DFT results

Task: estimate the r2SCAN ΔSCF result for a Ga atom (with a share of the trapped electrons; neighbours O at 1.86, 1.89 and 1.95 Å; nearest metal Ga at 2.58 Å; 1.44 Å from the defect) at an O vacancy with one H 2.1 Å away (charge -1; as H on metal; the missing O was bonded to 2 Ga and 1 Zn; the metals nearest to the vacant site are Ga at 1.4 Å, Ga at 1.4 Å, Zn at 1.9 Å, Ga at 3.8 Å and In at 3.8 Å) in amorphous InGaZnO$_4$ with a low mass density of 5.24 g cm⁻³ (remark: not checked against measurements; a learned potential made the glass; metals trap two of the electrons, and in HSE06 such forms are almost never as stable as charge +1; without the cell's charged background, about 0.2 eV higher per unit of positive charge).
Answer: core-level Ga 2p binding-energy shift (relative to its element's mean in the defect-free film) -0.41 eV

Q: What does HSE06 ΔSCF give for a Ga atom (bonded to 4 N at 1.92 to 1.97 Å; 3.7 Å from the defect's centre; 4.1 Å into the Al0.25Ga0.75N from the interface at the N face (000-1) of Al0.25Ga0.75N) at interstitial H (charge -1; 4.8 Å into the Al0.25Ga0.75N from the interface at the N face (000-1) of Al0.25Ga0.75N) in a stack of Al$_2$O$_3$ on (0001)-oriented Al$_{0.25}$Ga$_{0.75}$N (remark: atoms' shifts narrowly missed their lab check; one small model of the interface; the glass has partly ordered)?
A: The core-level Ga 2p binding-energy shift (relative to the same atom without the defect) is -0.46 eV.

Q: What does LAK ΔSCF on r2SCAN geometries give for a Ga atom (neighbours O at 1.86, 1.87 and 1.89 Å; H at 1.53 Å; nearest metal Zn at 2.86 Å; 1.53 Å from the defect) at an O vacancy holding one H (charge -1; as H on metal; the missing O was bonded to 2 Ga and 1 Zn; nearest metals Ga at 1.6 Å, Zn at 1.7 Å, Ga at 1.9 Å, Ga at 2.9 Å and Zn at 3.4 Å) in amorphous In-Ga-Zn oxide (In:Ga:Zn = 1:3:2) (remark: not checked against measurements; a learned potential made the glass; it may ionize in a larger cell; metals trap two of the electrons, and in HSE06 such forms are almost never as stable as charge +1; without the cell's charged background, about 0.2 eV higher per unit of positive charge)?
A: The core-level Ga 2p binding-energy shift (relative to its element's mean in the defect-free film) is -0.32 eV.

Q: What does r2SCAN ΔSCF give for a Ga atom (with a share of the trapped electrons; neighbours O at 1.84, 1.97 and 1.98 Å; nearest metal Ga at 2.41 Å; 3.88 Å from the defect) at interstitial H (charge -1; as a hydroxyl; nearest metals Ga at 2.4 Å, Ga at 2.6 Å, Ga at 2.7 Å, Zn at 3.0 Å and Ga at 3.2 Å) in amorphous Ga-Zn-O with Ga:Zn = 5:1 (remark: not checked against measurements; a learned potential made the glass; metals trap two of the electrons; without the cell's charged background, about 0.2 eV higher per unit of positive charge)?
A: The core-level Ga 2p binding-energy shift (relative to its element's mean in the defect-free film) is -0.49 eV.

Q: What does HSE06 ΔSCF on r2SCAN geometries give for a Ga atom (neighbours O at 1.82, 1.83 and 1.90 Å; H at 1.57 Å; nearest metal In at 3.19 Å; 1.57 Å from the defect) at an O vacancy holding one H (charge -1; as H on metal; the missing O was bonded to 1 In and 2 Ga; nearest metals Ga at 1.8 Å, In at 2.4 Å, Ga at 2.8 Å, In at 3.4 Å and Ga at 3.5 Å) in In-Ga-Zn oxide (amorphous, 3:2:1 metal atomic ratio) (remark: not checked against measurements; a learned potential made the glass; it may ionize in a larger cell; metals trap two of the electrons, and in HSE06 such forms are almost never as stable as charge +1; without the cell's charged background, about 0.2 eV higher per unit of positive charge)?
A: The core-level Ga 2p binding-energy shift (relative to its element's mean in the defect-free film) is -0.35 eV.

Q: What does r2SCAN ΔSCF give for O on P's site next to interstitial H in zinc-blende GaP in F-43m (charge +2, atom: Ga with 1 O at 2.06 Å and 3 P at 2.32 to 2.38 Å, 2.1 Å from the defect) (remark: such values missed their lab check, which had only other elements; one k-point can split like atoms by about 0.3 eV)?
A: The core-level Ga 2p binding-energy shift (relative to the perfect crystal) is 1.00 eV, the initial-state part of the Ga 2p shift (relative to the perfect crystal) is 0.80 eV and the final-state (screening) part of the Ga 2p shift (relative to the perfect crystal) is 0.20 eV.

Task: estimate the LAK ΔSCF on r2SCAN geometries result for a Ga atom (neighbours O at 1.81, 1.82, 1.87 and 1.90 Å; nearest metal Zn at 2.80 Å) in amorphous In-Ga-Zn oxide (In:Ga:Zn = 2:1:3) (defect-free, quenched sample 5) (remark: not checked against measurements; a learned potential made the glass).
Answer: core-level Ga 2p binding-energy shift (relative to its element's mean in the defect-free film) 0.21 eV

Q: What does PBEsol ΔSCF on HSE06 geometries give for a Ga atom (bonded to 4 O at 1.86 to 2.02 Å and 1 F at 1.97 Å; bonded to the added F; 2.4 Å into the amorphous InGaZnO4 from the interface) at an O vacancy with added H and F (charge +2; 2.9 Å into the amorphous InGaZnO4 from the interface) in a stack of a-SiO$_2$/a-InGaZnO$_4$ stack (remark: atoms' shifts narrowly missed their lab check; one small model of the interface; includes a wider rearrangement of the stack)?
A: The core-level Ga 2p binding-energy shift (relative to the same atom without the defect) is 0.77 eV, the initial-state part of the Ga 2p shift (relative to the same atom without the defect) is 0.72 eV and the final-state (screening) part of the Ga 2p shift (relative to the same atom without the defect) is 0.05 eV.

Task: estimate the HSE06 ΔSCF on r2SCAN geometries result for a Ga atom (neighbours O at 1.84, 1.97, 1.99 and 2.19 Å; H at 1.56 Å; nearest metal Ga at 3.07 Å; 1.56 Å from the defect) at an O vacancy with one H 2.9 Å away (charge -1; as H on metal; the missing O was bonded to 2 Ga and 1 Zn; the metals nearest to the vacant site are In at 2.1 Å, In at 2.1 Å, Zn at 2.2 Å, Zn at 3.3 Å and Ga at 3.4 Å) in amorphous In-Ga-Zn oxide (In:Ga:Zn = 2:1:2) (remark: not checked against measurements; a learned potential made the glass; it may ionize in a larger cell; metals trap two of the electrons, and in HSE06 such forms are almost never as stable as charge +1; includes a lasting rearrangement of the glass; without the cell's charged background, about 0.2 eV higher per unit of positive charge).
Answer: core-level Ga 2p binding-energy shift (relative to its element's mean in the defect-free film) 0.00 eV

Task: estimate the r2SCAN ΔSCF result for a Ga atom (neighbours O at 1.90, 1.90, 1.93, 2.01 and 2.03 Å; nearest metal Ga at 2.86 Å; 3.57 Å from the defect) at an O vacancy (charge +2; the missing O was bonded to 3 Ga; nearest metals Ga at 1.4 Å, Ga at 2.0 Å, Ga at 2.3 Å, Ga at 2.7 Å and Ga at 3.3 Å) in amorphous Ga2O3 (remark: not checked against measurements; a learned potential made the glass; without the cell's charged background, about 0.2 eV higher per unit of positive charge).
Answer: core-level Ga 2p binding-energy shift (relative to its element's mean in the defect-free film) -0.07 eV

Q: What does LAK ΔSCF on r2SCAN geometries give for a Ga atom (with a share of the trapped electrons; neighbours O at 1.85, 1.92 and 2.05 Å; nearest metal Zn at 2.43 Å; 1.71 Å from the defect) at an O vacancy (charge 0; the missing O was bonded to 2 Ga and 1 Zn; nearest metals Ga at 1.7 Å, Zn at 1.7 Å, Ga at 2.4 Å, Ga at 3.2 Å and Ga at 3.5 Å) in amorphous Ga-Zn-O with Ga:Zn = 2:1 (remark: not checked against measurements; a learned potential made the glass)?
A: The core-level Ga 2p binding-energy shift (relative to its element's mean in the defect-free film) is -0.52 eV.

Q: What does HSE06 ΔSCF on r2SCAN geometries give for a Ga atom (neighbours O at 1.81, 1.82 and 1.83 Å; H at 1.74 Å; nearest metal Ga at 2.90 Å; 1.74 Å from the defect) at an O vacancy holding one H (charge +1; as H on metal; the missing O was bonded to 1 In and 2 Ga; nearest metals Ga at 1.9 Å, Ga at 1.9 Å, In at 2.4 Å, In at 3.4 Å and Ga at 3.5 Å) in amorphous In-Ga-O with In:Ga = 1:1 (remark: not checked against measurements; a learned potential made the glass; without the cell's charged background, about 0.2 eV higher per unit of positive charge)?
A: The core-level Ga 2p binding-energy shift (relative to its element's mean in the defect-free film) is 0.45 eV.

Q: What does r2SCAN ΔSCF give for a Ga atom (with a share of the trapped electrons; neighbours O at 1.88, 1.90 and 2.01 Å; nearest metal Ga at 2.64 Å; 1.57 Å from the defect) at an O vacancy (charge 0; the missing O was bonded to 1 In and 2 Ga; nearest metals Ga at 1.6 Å, Ga at 1.6 Å, In at 2.3 Å, Ga at 3.5 Å and Ga at 3.8 Å) in In-Ga-Zn oxide (amorphous, 2:3:1 metal atomic ratio) (remark: not checked against measurements; a learned potential made the glass)?
A: The core-level Ga 2p binding-energy shift (relative to its element's mean in the defect-free film) is 0.10 eV.

Q: What does PBEsol ΔSCF on HSE06 geometries give for a Ga atom (bonded to 3 N at 1.92 to 1.93 Å; 2.0 Å from the defect's centre; 5.9 Å into the GaN from the interface at the Ga face (0001) of GaN) at an N vacancy (charge +1; 6.0 Å into the GaN from the interface at the N face (000-1) of GaN) in a stack of polar-oriented GaN with Si$_3$N$_4$ overlayers (remark: atoms' shifts narrowly missed their lab check; one small model of the interface)?
A: The core-level Ga 2p binding-energy shift (relative to the same atom without the defect) is 0.56 eV, the initial-state part of the Ga 2p shift (relative to the same atom without the defect) is 0.96 eV and the final-state (screening) part of the Ga 2p shift (relative to the same atom without the defect) is -0.40 eV.

Task: estimate the r2SCAN ΔSCF result for a Ga atom (neighbours O at 1.82, 1.86, 1.87 and 1.91 Å; nearest metal In at 3.00 Å) in In-Ga-Zn oxide (amorphous, 5:1:6 metal atomic ratio) (pristine, quenched model 7) (remark: not checked against measurements; a learned potential made the glass).
Answer: core-level Ga 2p binding-energy shift (relative to its element's mean in the defect-free film) 0.20 eV

Task: estimate the LAK ΔSCF on r2SCAN geometries result for a Ga atom (with a share of the trapped electrons; neighbours O at 1.87, 1.89 and 1.96 Å; nearest metal Zn at 2.37 Å; 2.72 Å from the defect) at an O vacancy holding one H (charge -1; as H on metal; the missing O was bonded to 1 Ga and 2 Zn; nearest metals Zn at 1.5 Å, Zn at 2.1 Å, Ga at 2.7 Å, Ga at 2.9 Å and Ga at 3.4 Å) in amorphous Ga-Zn-O with Ga:Zn = 1:1 (remark: not checked against measurements; a learned potential made the glass; metals trap two of the electrons; without the cell's charged background, about 0.2 eV higher per unit of positive charge).
Answer: core-level Ga 2p binding-energy shift (relative to its element's mean in the defect-free film) -1.02 eV